Calculated properties

Formula & Symmetry & Case & Theory & γ_surf [J/m²] \\
\hline
Y2NiRhBi2 & P-4m2 & (110) surface, no spin & DFT (r2SCAN) & 1.09 \\
Fe3Al3Si2 & P1 & (01-1) surface & DFT (r2SCAN) & 1.84 \\
A15 V3Pt(110) slab & Pm-3n & - & DFT (r2SCAN) & 2.79 \\
SnIrCl5 & P21 & (100) surface & DFT (r2SCAN) & 0.02 \\